DFT-HSE06 predicts that Ni2Hf3Si4 (110) (C2/m, #12) (10.7 Å thick layer) has a calculated bandgap of 0.00 eV.

DFT-PBEsol gives the (11-20) surface of Hf4AuGaN2 (P-6m2) (4.8 Å film) a calculated bandgap of 0.00 eV.